DFT results

Ca4LaY3Ir4Zn4 (C2) by r²SCAN → mean separation ⟨d⟩ between lanthanum and its 7 closest neighbors 3.082 Å, mean separation ⟨d⟩ between yttrium and its 7 closest neighbors 3.027 Å